| crystal | system | method | substitutional energy [eV] |
|---|---|---|---|
| delafossite PdCoO$_{2}$ | $\mathrm{Zr_{Pd}}$, 1 in 7 | PBEsol | -3.36 |